Simulation summary

Ba2BiBr [R-3m, No. 166] / r²SCAN shifted to the HSE06 gap + spin-orbit coupling / refractive index extrapolated to infinite wavelength 2.69 / optical dielectric constant 7.25 / 589 nm refractive index 2.71 / zero-frequency electronic birefringence Δn(0) 0.014 / birefringence at 589 nm 0.685 / direct-transition absorption onset at α = 1 × 10⁴ cm⁻¹ 1.14 eV
MgFe(SeO4)2 [I-4m2, No. 119] / r²SCAN+U / m* of holes parallel to the (001) plane 36 mₑ / hole effective mass along the c axis 40 mₑ